Task: estimate the DFT (PBE) result for ZrSi2 (C2/c).
Answer: density of states N(E) averaged over approximately E_F ± 0.4 eV 0.254 states/eV per atom

Task: estimate the SCAN result for MgVAsO6 (Cm).
Answer: conduction-band effective mass 2.99 m_0